Simulation summary

c-elemental silicon, Ga-Au pair (Ga$_{Si}$–Au$_{Si}$), charge -1, spin 1/2, about Cs symmetry | HSE06 | net unpaired spin on all gold atoms combined 0.18 electrons | net unpaired spin on all gallium atoms combined 0.01 electrons | net unpaired spin on all silicon atoms combined 0.81 electrons
Ge(100)-(2×1):H, one H per surface dimer atom, reaction Ge-H* + Ti(NMe2)4 → Ge-Ti(NMe2)3* + HNMe2 (ligand exchange on a hydrogen-ended surface), 1.28 nm² cell | RPBE//r2SCAN+rVV10 (remark: not checked against measurements; a lower path may exist) | activation barrier from the adsorbed state 0.39 eV | E$_{TS}$ − E(separated reactants) 0.95 eV | reverse activation energy from the adsorbed products 0.03 eV | overall reaction barrier, maximum energy rise from any state to a subsequent state, including product desorption 0.95 eV
clean (110) facet of In$_{0.5}$Ga$_{0.5}$As, etch step *GaF + HF(g) → *GaF-F + H (on 1 As) (HF splitting its H-F bond; once the site has reacted with 1 HF), 1.46 nm² cell | r2SCAN+rVV10 (remark: the alloy is an ordered stand-in) | Ga-F distance at the transition state (a bond that the reaction forms) 1.96 Å | fluorine–hydrogen separation in the transition state for the bond that breaks 1.24 Å | TS imaginary frequency (lower bound) 492 cm⁻¹
IrO$_2$ (iridium dioxide) (P4$_2$/mnm), vacancy-assisted La migration, on Ir's site, paired with a vacancy of Ir, rich limits set by the pure elements or spontaneous vacancies, ignoring other compounds | PBEsol on r2SCAN geometries (remark: the same calculation in r2SCAN missed its lab check; a structure wasn't relaxed in its final electronic state; diffusion in real samples may be far faster) | E$_a$ for diffusion, equilibrium c$_v$, Ir-rich 6.46 eV | E$_a$ for diffusion, equilibrium c$_v$, O-rich 3.81 eV